{"compound": "hexagonal Cs2Na2Te", "space_group": "No. 194", "method": "PBE", "magnetic moment [μB/atom]": 0.0}
{"compound": "rhombohedral YGaI6", "space_group": "No. 146", "method": "r²SCAN+rVV10", "magnetic moment [μB/atom]": 0.0}
{"compound": "rhombohedral NiMnO2", "space_group": "No. 166", "method": "PBE", "magnetic moment [μB/atom]": 0.0}
{"compound": "cubic Tc3Ge3As4", "space_group": "No. 229", "method": "r²SCAN+rVV10", "magnetic moment [μB/atom]": 0.0}